DFT results

| compound | space group | system | theory | surface formation energy [J/m^2] |
|---|---|---|---|---|
| tetragonal TiNi2Al5(100) | I4/mmm | 7.8 Å slab | r²SCAN | 1.9 |